DFT results

| formula | system | method | remark | result |
|---|---|---|---|---|
| substitutional Cl at the O site in a-InGaZnO with In:Ga:Zn = 2:1:1 | at an O position whose bonds measured 1.83 and 1.84 Å to Ga and 2.03 Å to Zn before the defect was introduced | HISS | a learned potential made the glass; not checked against measurements; one site in one model | ΔE for filling V_O with ½Cl₂ (q = 0 → +1, EF = E_CBM, negative if favorable) -1.69 eV; ΔE for filling V_O with ½Cl₂ (q = +2 → +1, EF = E_CBM, negative if favorable) -1.54 eV |
| F-doped amorphous In-Zn-O (one F_O, In:Zn = 1:2) | on a fourfold-coordinated O site with Zn (1.92, 1.99, 2.08 Å) and In (2.10 Å) neighbors in the pristine host | HISS | a learned potential made the glass; not checked against measurements; one site in one model | ΔE for filling V_O with ½F₂ (q = 0 → +1, EF = E_CBM, negative if favorable) -4.09 eV; ΔE for filling V_O with ½F₂ (q = +2 → +1, EF = E_CBM, negative if favorable) -4.55 eV |